r²SCAN on HSE06 geometries run on argutite (GeO2), substitutional Cu on the Ge site (Cu_Ge), charge -2, spin 1/2, about C2h symmetry, nucleus: Ge with 6 O at 1.80 to 1.93 Å, 2.83 Å from the atom with the most spin, mean of 2 alike finished: germanium-73 quadrupole coupling constant (QCC) = -27.9 MHz, spin-up minus spin-down electron count in the atom's Voronoi cell = 0.000 electrons